orthorhombic BiMg2VO6 in Cmcm, #63 was studied in HSE06 hybrid DFT, where its theoretical band gap equals 4.69 eV.